formula; case; functional; remark; free-surface segregation energy from a substitutional site in bulk Cu (negative if bound) (solute at its most stable site on either fracture surface) [eV]
Hf at the Σ9 (221)[1-10] symmetric tilt grain boundary in fcc Cu; one solute atom per 0.77 nm²; r2SCAN; not checked against measurements; -0.37